First-principles data

Compound  Symmetry  Theory  Energy width ΔE of the hyperbolic window [eV]  Average interband dielectric loss factor ε″ over the 800–2500 nm band
Mg4AgGa3  Pmma, #51  r2SCAN meta-GGA  0.00  57
Ca4ZnGa  P4/mmm, #123  r2SCAN meta-GGA  0.00  31
Nd2Ni12P7  P-6  r2SCAN meta-GGA  0.00  43
La5CoZn2  Pbam, #55  r2SCAN meta-GGA  0.00  42
Mg4CuZn  I422, #97  r2SCAN meta-GGA  0.00  68
Zr3CNS  P-3m1, #164  r2SCAN meta-GGA  0.00  43
La3Ga4Si4  C2/m, #12  r2SCAN meta-GGA  0.00  39
BaAu2Zn3  C2/m, #12  r2SCAN meta-GGA  0.00  49
Ni12SiSb3  P4/mmm, #123  r2SCAN meta-GGA  0.00  39
YbCoGe2  Cmcm, #63  r2SCAN meta-GGA  0.00  32
Ca2Pt4Zn3Ga  P-4m2, #115  r2SCAN meta-GGA  0.00  40
MgGa2Bi  P4/mmm, #123  r2SCAN meta-GGA  0.00  53
Nb5Mo4Rh  P4/mmm  r2SCAN meta-GGA  0.00  68
LaAg3Ga3  P21/m, #11  r2SCAN meta-GGA  0.00  43
Hf3ZrAs4  P3m1, #156  r2SCAN meta-GGA  0.00  36
LaNiGe2  Cmmm, #65  r2SCAN meta-GGA  0.00  29
MgAg6Sb  P4/mmm, #123  r2SCAN meta-GGA  0.00  40
LaNiPt2Al4  R-3m, #166  r2SCAN meta-GGA  0.00  30
Sr6Ag5In  Immm  r2SCAN meta-GGA  0.00  23
LaMg2Zn4  I4/mmm, #139  r2SCAN meta-GGA  0.00  52
YRuAl  Pnma, #62  r2SCAN meta-GGA  0.00  45
Ti2AgN  Pmmn, #59  r2SCAN meta-GGA  0.00  39
ZrAuAl  P63mc, #186  r2SCAN meta-GGA  0.00  22
ScRh4  I4/m, #87  r2SCAN meta-GGA  0.00  73